Computed values

CuSiSO$_2$ (Pmc2$_1$) by HISS → largest spin moment on one atom 0.564 μB
CoGa2Se4 (I-42m) by DFT (LDA) → largest spin moment on one atom 1.911 μB
zinc silicate phase II by DFT (r2SCAN) → energy of formation -2.25 eV per atom [experimental value: Zn2SiO4 (R-3): formation enthalpy -1636.7 kJ/mol (298 K)]
NaAgC$_2$N$_2$ (R-3m) by GAM → mean electronic relative permittivity 2.652, long-wavelength refractive index (mean over directions) 1.629, birefringence (extraordinary less ordinary index) 0.176
GdSc$_4$ (I4/mmm) by DFT (PBEsol) (remark: not the ground state) → bulk modulus 50 GPa
Ga2AlN3 (I-4m2), at 7.5 GPa by G0W0+BSE → refractive index at 589 nm with excitons 2.241
PtNiAl$_2$ (Cm) by hybrid DFT (HSE06) → theoretical band gap 0.00 eV
B$_8$P$_5$Sb$_3$ (Pm) by DFT (PBEsol) → energy of formation -0.02 eV per atom
Rb$_2$VF$_4$ (I4/mmm), +1% equibiaxial strain in (001) by DFT (PBEsol) → volume 17.0 Å³ per atom
CaB$_2$SiO$_6$ (R-3) by MACE-MPA-0 (machine-learned potential) → volume 9.7 Å³ per atom
TaSe2 (R-3m), +1% biaxial strain in the (0001) plane by LDA+SOC → density of states within about 0.2 eV of the Fermi level 0.614 states/eV per atom, mean Fermi velocity 4.403 10⁵ m/s
SrCaIr$_2$Fe$_2$Sn$_4$ (C222) by r2SCAN+rVV10 (remark: not the ground state) → energy of formation -0.24 eV per atom
TiBaN2 (P4/nmm) by optPBE-vdW (remark: doubtful) → mean electron mass 0.28 electron masses
Li$_5$H$_4$F (C2/m) by DFT (r2SCAN) → energy of formation -1.00 eV per atom
BaWS4 (I41/a) by DFT (PBEsol) → theoretical smallest direct gap 1.457 eV
CdZn4S4Te (R3m) by PET-MAD-S 1.6 (machine-learned potential) → volume 22.4 Å³ per atom
ScPS$_2$ (Cm) by PET-MAD-S 1.6 (machine-learned potential) → energy of formation -1.34 eV per atom
NaRa$_2$O$_6$Br (Fm-3m), -1.5% equibiaxial strain in (001) by LAK → theoretical smallest direct gap 1.325 eV
CaPt$_6$B$_2$ (P6/mmm) by hybrid DFT (HSE06) → theoretical band gap 0.00 eV
HfCu2Al (P63/mmc) by DFT (PBEsol) → resistivity at 300 K 21.5 μΩ cm
aluminum arsenate (F-43m) by PBEsol+U → static permittivity 4.2
CaAu2 (Imma), on the lattice of CaZn2 by HISS → density of states within about 0.2 eV of the Fermi level 0.306 states/eV per atom
Al$_2$BP$_2$As (P3m1) by PET-MAD-S 1.6+D3(BJ) (machine-learned potential) (remark: without LO-TO splitting) → top optical phonon 698 cm⁻¹
HfSe2Br2 (C2/m) by rVV10 (remark: doubtful) → hole mass (harmonic mean over directions) 1.296 m_e
zinc metavanadate (Amm2), +2% biaxial strain parallel to (001), zero out-of-plane strain by MACE-MPA-0 (machine-learned potential) → energy relative to the unstrained cell 6.602 meV/atom, mean in-plane stress, positive in tension 3.213 GPa
InB3Sb4 (P-4m2) by DFT (PBEsol) → energy of formation 0.42 eV per atom
ScTiAg$_2$ (Pmma) by DFT (PBEsol) (remark: doubtful) → density of states within about 0.2 eV of the Fermi level 1.112 states/eV per atom, largest spin moment on one atom 0.655 μB
Na$_2$Pd$_3$O$_4$ (Immm) by DFT (r2SCAN) → energy of formation -0.99 eV per atom
Ir2CuZn3 (Cmmm) by PET-OMAD-S (machine-learned potential) → lowest optical phonon at the zone centre (negative if imaginary) 59.81 cm⁻¹
silver zinc tin sulfide (Pc) by hybrid DFT (HSE06) → theoretical band gap 1.77 eV
RbCrF$_6$ (R-3) by HSEsol → lowest optical phonon at the zone centre (negative if imaginary) -142.3 cm⁻¹
SrCu$_2$S$_2$ (I4/mmm) by optPBE-vdW (remark: without LO-TO splitting) → top optical phonon 286 cm⁻¹